DFT results

At the DFT-HSE06 level, orthorhombic lanthanum ferrite [Pnma, orthorhombic] shows a computed smallest valence-to-conduction band separation at the same k-point of 3.64 eV, a volumetric mass density of 6.65 g cm⁻³ and an energy relative to competing phases of -57 meV atom⁻¹. In experiments on it, the density is 6.705 g/cm³ (orthorhombic perovskite, Pbnm, powder, XRD Rietveld refinement).

At the DFT-HSE06 level, Cs2NaAs7 [P21] shows a computed band gap Eg of 2.1 eV.